Calculated properties

TiPd4 (001) in No. 87, 5.8 Å film by r2SCAN → mean nearest-neighbour distance 2.661 Å, geometric slab thickness excluding atomic radii 3.834 Å, separation of the closest pair of atoms 2.577 Å
foordite (tin niobate), (001) surface plane, 5.6 Å film by HSE06 → mean nearest-neighbour distance 1.886 Å, geometric slab thickness excluding atomic radii 5.711 Å, separation of the closest pair of atoms 1.718 Å
HfZr2MoC4 (11-20) in No. 160, 4.8 Å film by r2SCAN → mean nearest-neighbour distance 2.157 Å, geometric slab thickness excluding atomic radii 3.323 Å, separation of the closest pair of atoms 1.975 Å
YBiO3 (0001) in No. 148, 9.8 Å film by HSE06 → mean nearest-neighbour distance 2.202 Å, geometric slab thickness excluding atomic radii 7.524 Å, separation of the closest pair of atoms 2.121 Å
La2AgCu (110) in No. 123, 13.1 Å film by r2SCAN → mean nearest-neighbour distance 3.034 Å, geometric slab thickness excluding atomic radii 10.68 Å, separation of the closest pair of atoms 2.942 Å
V5GaAl2 (100) in No. 139, 5.5 Å film by r2SCAN → mean nearest-neighbour distance 2.554 Å, geometric slab thickness excluding atomic radii 3.909 Å, separation of the closest pair of atoms 2.468 Å
Cs2TcBr6 (110) in No. 225, 11.1 Å film by r2SCAN → mean nearest-neighbour distance 2.781 Å, geometric slab thickness excluding atomic radii 11.04 Å, separation of the closest pair of atoms 2.490 Å
V4Mo5 in I4/mmm, (110) surface, 19.4 Å film by r2SCAN → mean nearest-neighbour distance 2.618 Å, geometric slab thickness excluding atomic radii 17.25 Å, separation of the closest pair of atoms 2.547 Å
Hf2TaNi (110) in No. 123, 6.6 Å film by r2SCAN → mean nearest-neighbour distance 2.703 Å, geometric slab thickness excluding atomic radii 4.453 Å, separation of the closest pair of atoms 2.560 Å
VW2GeSi5 in Fmm2, (100) surface, 4.5 Å film by PBEsol → mean nearest-neighbour distance 2.491 Å, geometric slab thickness excluding atomic radii 2.896 Å, separation of the closest pair of atoms 2.426 Å
Fe4Co3 (100) in No. 139, 7.0 Å film by r2SCAN → mean nearest-neighbour distance 2.398 Å, geometric slab thickness excluding atomic radii 5.678 Å, separation of the closest pair of atoms 2.368 Å
Zr3Rh2PdAl3 in P-62m, (10-10) surface, 6.2 Å film by r2SCAN → mean nearest-neighbour distance 2.606 Å, geometric slab thickness excluding atomic radii 4.687 Å, separation of the closest pair of atoms 2.533 Å
Ni5Ge in Cmmm, (010) surface, 5.2 Å film by PBEsol → mean nearest-neighbour distance 2.418 Å, geometric slab thickness excluding atomic radii 3.336 Å, separation of the closest pair of atoms 2.416 Å
Pt3Ni (11-20) in No. 166, 4.1 Å film by r2SCAN → mean nearest-neighbour distance 2.543 Å, geometric slab thickness excluding atomic radii 2.606 Å, separation of the closest pair of atoms 2.303 Å
MnNi4Ge, (100) film, about 11 Å thick (on the ordered crystal's own axes), with Fe for the outermost Ni by PBEsol → mean nearest-neighbour distance 2.439 Å, thickness between the outermost atoms 9.982 Å, nearest-neighbor distance between a substituted site and the rest of the film 2.413 Å
SrRuP in P4/nmm, (100) surface, 6.0 Å film by r2SCAN → mean nearest-neighbour distance 2.582 Å, geometric slab thickness excluding atomic radii 4.208 Å, separation of the closest pair of atoms 2.283 Å
BaAuGa2 (001) in No. 63, 3.6 Å film by r2SCAN → mean nearest-neighbour distance 2.790 Å, geometric slab thickness excluding atomic radii 2.542 Å, separation of the closest pair of atoms 2.542 Å
ordered SnS0.2Se0.8 (100) in No. 139, 8.4 Å film by r2SCAN → mean nearest-neighbour distance 2.733 Å, geometric slab thickness excluding atomic radii 8.464 Å, separation of the closest pair of atoms 2.634 Å
Ta5Ru (010) in No. 65, 13.7 Å film by r2SCAN → mean nearest-neighbour distance 2.745 Å, geometric slab thickness excluding atomic radii 11.42 Å, separation of the closest pair of atoms 2.668 Å
LaIrSn3 (100) in No. 107, 7.1 Å film by r2SCAN → mean nearest-neighbour distance 2.744 Å, geometric slab thickness excluding atomic radii 5.188 Å, separation of the closest pair of atoms 2.523 Å
Ta2W2MoS10 in Cm, sheet, 2 layers by r2SCAN+D3(BJ) → mean nearest-neighbour distance 2.419 Å, thickness between the outermost atoms 9.279 Å, average spacing between adjacent layers 6.111 Å
HfSe2 in R-3m, sheet, 1 layer by HSE06+D3 → mean nearest-neighbour distance 2.663 Å, thickness between the outermost atoms 3.114 Å, lattice constant a 3.743 Å
Sn3Se2S4 in No. 2, 2D slab, 2 layers by r2SCAN+D3(BJ) → mean nearest-neighbour distance 2.594 Å, thickness between the outermost atoms 9.324 Å, average spacing between adjacent layers 6.103 Å
Ba2Ti3Se8 (110) in No. 12, 13.2 Å film by r2SCAN → mean nearest-neighbour distance 2.574 Å, geometric slab thickness excluding atomic radii 11.36 Å, separation of the closest pair of atoms 2.380 Å